Computed values

formula & symmetry & case & functional & remark & result \\
\hline
CoNi4Cu3 & P3m1 & - & r²SCAN & - & density of states within about 0.4 eV of the Fermi energy 0.876 states/eV per atom; spin polarization P close to the Fermi level -64.84 %; VRH shear modulus G 73.48 GPa; E_VRH 195.2 GPa; elastic tensor component C11 319.1 GPa; elastic tensor component C12 158.9 GPa \\
NaFeGe2O6 & C2/c & (001) surface, 5.3 Å film & WC & not the ground state; doubtful: it includes the strain energy of another functional's geometry & surface energy σ 1.1 J/m² \\
Sr4Cu4Sb3As & I4mm & - & r²SCAN & - & atomic volume 25 A^3/atom \\
Pt2SnSi2 & P6_3/mmc & Al-for-Sn substitution, 1 of 8 replaced & BEEF-vdW & - & density of states within about 0.4 eV of the Fermi energy 0.320 states/eV per atom \\
double perovskite LiLa2SbO6(010) surface & - & d_slab = 5.7 Å & PBEsol & - & surface energy σ 1.2 J/m² \\
LuPtAl & Pnma & - & HSEsol+SOC & - & calculated band gap E_g 0.0 eV \\
ScSbSeTe2 & C2/m & - & r2SCAN+D3(BJ) & - & atomic volume 30 A^3/atom \\
Ir4Zn3Si & I4/mmm & - & SOGGA & - & density of states within about 0.4 eV of the Fermi energy 0.330 states/eV per atom \\